At the DFT-PBEsol level, ordered Mg$_{0.5}$Cd$_{0.5}$O (R3m) (remark: without LO-TO splitting) shows a highest phonon wavenumber at q = 0 (without LO–TO splitting) of 550 1/cm.